Computed values

## KCl(110) on GaP(110)
r2SCAN+rVV10 results
ideal work of separation (W_sep): 0.297 J m-2
shortest nearest-neighbor distance across the interface: 2.31 Å
dipole potential step across the interface: -1.20 eV